Computed values

PBEsol run on Cd2SnO4 (Pbam), substitutional Ca impurity at the Sn site, 1 in 4 finished: net spin moment of the cell = 2 μB, largest spin moment on one atom = 0.220 μB
r2SCAN run on Rb2OsO2F4 (C2/m), neutral F vacancy, 36-atom cell finished: net spin moment of the cell = 1 μB, largest spin moment on one atom = 0.389 μB
vdW-DF-cx run on K2NaInSb2 (Cmce), neutral vacancy on the Sb sublattice (9-fold site), 24-atom cell (remark: doubtful: the moment doesn't fit the electron count, so bands are partly filled on this k-mesh) finished: net spin moment of the cell = 0.652 μB, largest spin moment on one atom = 0.086 μB
r2SCAN run on Bi2Si3O9 (P63/m), substitutional Sr impurity at the Bi site, 1 in 4 finished: net spin moment of the cell = 1 μB, largest spin moment on one atom = 0.165 μB
r2SCAN run on UB2O6, Si substituting for B in a sheet, 1 in 6 (remark: doubtful: the cell isn't fully relaxed) finished: net spin moment of the cell = 1 μB, largest spin moment on one atom = 0.278 μB
r2SCAN run on Cs2LaLuS4 (P-3m1), neutral vacancy on the La sublattice, 32-atom cell finished: net spin moment of the cell = 3 μB, largest spin moment on one atom = 0.441 μB
r2SCAN run on TlSbSe2 (P1), substitutional As impurity at the Se site (site 2 of 4), 1 in 24 finished: net spin moment of the cell = 1 μB, largest spin moment on one atom = 0.382 μB
r2SCAN run on B1 KH, neutral vacancy on the H sublattice, 32-atom cell finished: net spin moment of the cell = 1 μB, largest spin moment on one atom = 0.014 μB
PBEsol run on GeO2 (I-4), substitutional P impurity at the O site (site 2 of 2), 1 in 24 finished: net spin moment of the cell = 1 μB, largest spin moment on one atom = 0.478 μB
PBEsol run on Ca6TiO8 (Fm-3m), substitutional N impurity at the O site (5-fold site), 12.5% N finished: net spin moment of the cell = 1 μB
PBEsol run on Ti4Pt3NiGe4 (Amm2), neutral vacancy on the Ge sublattice (next to 1 Ni, 3 Pt and 6 Ti), 24-atom cell (remark: doubtful) finished: net spin moment of the cell = 0.195 μB, largest spin moment on one atom = 0.034 μB
r2SCAN+D4 run on HgZn4S4Se (R3m), substitutional Ga impurity at the Hg site, 1 in 4 (remark: doubtful: the moment doesn't fit the electron count, so bands are partly filled on this k-mesh) finished: net spin moment of the cell = 0.778 μB, largest spin moment on one atom = 0.160 μB
PBEsol run on BaAg2SiSTe3 (P1), substitutional Bi impurity at the Te site (site 3 of 3), 5.56% Bi (remark: doubtful) finished: net spin moment of the cell = 0.421 μB, largest spin moment on one atom = 0.067 μB
LDA run on hawleyite (CdS), substitutional Pt impurity at the Cd site, 1 in 16 finished: net spin moment of the cell = 2.003 μB, largest spin moment on one atom = 0.837 μB
PBEsol run on SrFeO6I (P312), Cl substituting for I, 1 in 6 (remark: not the ground state; doubtful: the moment doesn't fit the electron count, so bands are partly filled on this k-mesh) finished: net spin moment of the cell = 29.77 μB, largest spin moment on one atom = 3.880 μB
PBEsol run on α-PbO2-type SnO2 (Pbcn), substitutional Au impurity at the Sn site, 1 in 8 finished: net spin moment of the cell = 0.981 μB, largest spin moment on one atom = 0.358 μB